{"compound": "La_Hf–V_O complex at the head-to-tail 90° (011) domain wall in orthorhombic Pca21 HfO₂", "system": "a twin that exchanges b and c, by the operation (a,c,b), charge +1, defect at (0.5, 0, 0.5) and (0.25, -0.25, 0.75) of the non-polar parent's cell, 3-fold O site, one defect per 74 Å² of wall, wall moving with oxygen staying in its cation tetrahedron", "method": "HSE06 on r2SCAN+rVV10 geometries", "remark": "not checked against measurements", "barrier for the same area of wall without the defect [eV]": 0.060}
{"compound": "potassium substituting for barium at the 180-degree domain wall on (100) in tetragonal BaTiO₃", "system": "a and b locked to those of SrTiO₃, defect with q = -1 at (0, 0, 0) (non-polar parent cell, fractional), A_wall = 65 Å² per defect, flat-wall switching path", "method": "r2SCAN on r2SCAN+rVV10 geometries", "remark": "not checked against measurements", "barrier for the same area of wall without the defect [eV]": 0.312}
{"compound": "paired Y_Hf and V_O at the 180° DW on (010) in o-Hf₀.₅Zr₀.₅O₂ (Pca2_1)", "system": "cations ordered in alternating (001) layers, Pbca-type wall reversing the tetragonal pattern but keeping polar-layer registry, q = +1 complex involving a 3-coordinate O site, at (0, 0, 0) and (-0.25, -0.25, -0.25) in the paraelectric parent cell, one per 53 Å² of wall, switching path with O going through the cation plane", "method": "HSE06 on r2SCAN+rVV10 geometries", "remark": "not checked against measurements", "barrier for the same area of wall without the defect [eV]": 0.849}
{"compound": "Sc dopant on the Hf site at the 180° (010) domain wall in orthorhombic Pca2_1 Hf₀.₅Zr₀.₅O₂", "system": "tetragonal pattern unchanged across the wall, polar layers unshifted, cations ordered in alternating planes ⊥ c, charge q = -1, defect position (0, 0, 0) in nonpolar parent-cell coordinates, wall area 53 Å²/defect, non-crossing wall motion (each O stays in its own cation tetrahedron)", "method": "LDA on r2SCAN+rVV10 geometries", "remark": "not checked against measurements", "barrier for the same area of wall without the defect [eV]": 0.080}
{"compound": "paired Al_Hf and V_O at the 180° DW on (100) in o-Hf₀.₅Zr₀.₅O₂ (Pca2_1)", "system": "with the tetragonal pattern reversed and the polar layers in register, cations ordered in planes that alternate along c, charge +1, defect at (0, 0, 0) and (-0.25, -0.25, 0.25) of the non-polar parent's cell, 3-fold O site, one defect per 51 Å² of wall, wall moving with oxygen crossing the cation plane", "method": "PBEsol on r2SCAN+rVV10 geometries", "remark": "not checked against measurements", "barrier for the same area of wall without the defect [eV]": 0.116}
{"compound": "Y dopant on the Hf site at the 180° (100) domain wall in orthorhombic Pca2_1 HfO₂", "system": "wall without tetragonal-mode reversal or polar-layer shift, moving with O kept inside its cation tetrahedron, one q = -1 defect per 51 Å² of wall, located at (0.5, 0, 0.5) in the non-polar parent cell", "method": "r2SCAN+rVV10", "remark": "not checked against measurements; depends on the cell's width", "barrier for the same area of wall without the defect [eV]": 0.308}
{"compound": "Sc substituting for Al paired with O substituting for N at the 180° domain wall on (10-10) in wurtzite AlN", "system": "IDB* zigzag inversion boundary, net charge +1 on the defect, crystal coordinates (0.333, 0.667, 0) and (0.333, 0.667, 0.5) in the non-polar parent cell, defect density on the wall 1 per 93 Å², wall moving as a whole flat front", "method": "PBEsol on r2SCAN+rVV10 geometries", "remark": "not checked against measurements", "barrier for the same area of wall without the defect [eV]": 2.868}
{"compound": "Sc substituting for Ga paired with O substituting for N at the 180° domain wall on (21-30) in wurtzite GaN", "system": "an IDB* broken by a kink at every 2.5 cells, which steps forward by shifting these kinks along, carrying one defect of charge +1 on every 87 Å² of wall, placed at (0.333, 0.667, 0) and (0.333, 0.667, -0.5) in the cell of the non-polar parent", "method": "LDA on r2SCAN+rVV10 geometries", "remark": "not checked against measurements", "barrier for the same area of wall without the defect [eV]": 1.146}
{"compound": "Al in place of Hf paired with a vacancy of O at the 180° domain wall on (010) in polar orthorhombic (Pca21) HfO2", "system": "with the tetragonal pattern reversed and the polar layers in register, which is locally Pbca, charge +1, defect at (0, 0, 0) and (0.25, -0.25, -0.25) of the non-polar parent's cell, 3-fold O site, one defect per 53 Å² of wall, wall moving with oxygen staying in its cation tetrahedron", "method": "r2SCAN+rVV10", "remark": "not checked against measurements", "barrier for the same area of wall without the defect [eV]": 2.124}
{"compound": "Er dopant on the Hf site at the 180° (010) domain wall in orthorhombic Pca2_1 Hf₀.₅Zr₀.₅O₂", "system": "Pbca-like DW, reversed tetragonal mode, in-register polar layers, c-layered cations, q = -1, defect at nonpolar parent position (0, 0, 0), ADW = 53 Å² per defect, DW motion via the through-cation-plane O path", "method": "r2SCAN on r2SCAN+rVV10 geometries", "remark": "not checked against measurements", "barrier for the same area of wall without the defect [eV]": 0.774}
{"compound": "bismuth substituting for lead at the 180-degree domain wall on (100) in tetragonal PbTiO₃", "system": "a and b locked to those of SrTiO₃, defect with q = +1 at (0, 0, 0) (non-polar parent cell, fractional), A_wall = 65 Å² per defect, flat-wall switching path", "method": "HSE06 on r2SCAN+rVV10 geometries", "remark": "not checked against measurements; may not be converged with the cell's length", "barrier for the same area of wall without the defect [eV]": 0.402}
{"compound": "a vacancy of O at the 180° domain wall on (010) in polar orthorhombic (Pca21) Hf0.5Zr0.5O2", "system": "with the tetragonal pattern reversed and the polar layers in register, which is locally Pbca, cations ordered in planes that alternate along c, charge +1, defect at (0.25, 0.25, 0.25) of the non-polar parent's cell, 4-fold O site, one defect per 53 Å² of wall, wall moving with oxygen crossing the cation plane", "method": "r2SCAN on r2SCAN+rVV10 geometries", "remark": "not checked against measurements", "barrier for the same area of wall without the defect [eV]": 0.774}
{"compound": "a vacancy of O at the 180° domain wall on (010) in polar orthorhombic (Pca21) HfO2", "system": "with the tetragonal pattern reversed and the polar layers in register, which is locally Pbca, at +1% biaxial strain across the polar axis, charge +2, defect at (0.25, 0.25, 0.25) of the non-polar parent's cell, 4-fold O site, one defect per 53 Å² of wall, wall moving with oxygen crossing the cation plane", "method": "HSE06 on r2SCAN+rVV10 geometries", "remark": "not checked against measurements", "barrier for the same area of wall without the defect [eV]": 0.973}
{"compound": "paired Y_Zr and V_O at the 180° DW on (010) in o-ZrO₂ (Pca2_1)", "system": "tetragonal mode preserved across the wall, polar layers in registry, charge state +1, defect pair at (0, 0, 0) and (0.25, -0.25, 0.25) in the nonpolar parent cell, 3-fold coordinated O site, one pair per 54 Å² of wall, wall motion with O remaining inside its cation tetrahedron", "method": "r2SCAN on r2SCAN+rVV10 geometries", "remark": "not checked against measurements", "barrier for the same area of wall without the defect [eV]": 0.056}
{"compound": "Gd dopant on the Zr site at the 180° (010) domain wall in orthorhombic Pca2_1 ZrO₂", "system": "sign-flipped tetragonal distortion, zero polar-layer shift, Pbca-like at the wall, q = -1, defect at x = 0, y = 0, z = 0 of the nonpolar parent cell, areal density 1/(54 Å²) on the wall, wall migration with oxygen passing through the plane of cations", "method": "r2SCAN+rVV10", "remark": "not checked against measurements", "barrier for the same area of wall without the defect [eV]": 0.656}
{"compound": "N dopant on the O site at the 180° (010) domain wall in orthorhombic Pca2_1 HfO₂", "system": "with the tetragonal pattern reversed and the polar layers in register, which is locally Pbca, at +1% biaxial strain across the polar axis, charge -1, defect at (0.25, 0.75, 0.25) of the non-polar parent's cell, 3-fold O site, one defect per 53 Å² of wall, wall moving with oxygen crossing the cation plane", "method": "LDA on r2SCAN+rVV10 geometries", "remark": "not checked against measurements", "barrier for the same area of wall without the defect [eV]": 0.855}
{"compound": "F-for-O substitution at a (11-20)-plane 180° domain wall in the R3c phase of LiNbO₃", "system": "Y-wall, charge state +1, defect site (0.875, 0.25, 0.625) in rhombohedral coordinates of the non-polar reference structure, 82 Å² wall area per defect", "method": "LDA on r2SCAN+rVV10 geometries", "remark": "not checked against measurements", "barrier for the same area of wall without the defect [eV]": 0.141}
{"compound": "Li in place of Al at the 180° domain wall on (11-20) in wurtzite AlN", "system": "the armchair inversion boundary, charge -2, one defect per 107 Å² of wall, wall moving held flat", "method": "r2SCAN on r2SCAN+rVV10 geometries", "remark": "not checked against measurements", "barrier for the same area of wall without the defect [eV]": 2.048}
{"compound": "Mg_Al at the 180° (10-10) domain wall in wurtzite AlN", "system": "IDB* zigzag wall, q = -1, 185 Å² of wall per defect, wall kept planar as it moves", "method": "r2SCAN+rVV10", "remark": "not checked against measurements", "barrier for the same area of wall without the defect [eV]": 6.034}
{"compound": "Ce substituting for Hf at a (011)-oriented head-to-tail 90° domain wall in ferroelectric orthorhombic HfO₂ (Pca21)", "system": "twin variants related by abc → acb, charge state 0, defect coordinates (0, 0, 0) referred to the paraelectric parent cell, one defect in 74 Å² of wall, wall moves by O displacements within the original cation tetrahedra", "method": "LDA on r2SCAN+rVV10 geometries", "remark": "not checked against measurements", "barrier for the same area of wall without the defect [eV]": 0.088}
{"compound": "niobium substituting for titanium at the 180-degree domain wall on (110) in tetragonal PbTiO₃", "system": "film lattice parameters a and b pinned to SrTiO₃, defect charge +1, on site (0.5, 0.5, 0.5) of the non-polar prototype cell, one defect in every 91 Å² of wall plane", "method": "r2SCAN on r2SCAN+rVV10 geometries", "remark": "not checked against measurements", "barrier for the same area of wall without the defect [eV]": 0.353}
{"compound": "C in place of N at the 180° domain wall on (11-20) in wurtzite AlN", "system": "the armchair inversion boundary, charge -1, one defect per 107 Å² of wall, wall moving held flat", "method": "PBEsol on r2SCAN+rVV10 geometries", "remark": "not checked against measurements", "barrier for the same area of wall without the defect [eV]": 1.873}
{"compound": "Nb dopant on the Hf site at the 180° (100) domain wall in orthorhombic Pca2_1 HfO₂", "system": "wall without tetragonal-mode reversal or polar-layer shift, moving with O kept inside its cation tetrahedron, one q = +1 defect per 51 Å² of wall, located at (0, 0, 0) in the non-polar parent cell", "method": "HSE06 on r2SCAN+rVV10 geometries", "remark": "not checked against measurements; depends on the cell's width", "barrier for the same area of wall without the defect [eV]": 0.337}
{"compound": "V_N at a (21-30) 180° domain wall in wurtzite AlN", "system": "kinked IDB*, kink spacing 2½ cells, migrating by kink motion, charge state +1, one defect per 123 Å² of wall", "method": "r2SCAN+rVV10", "remark": "not checked against measurements", "barrier for the same area of wall without the defect [eV]": 1.518}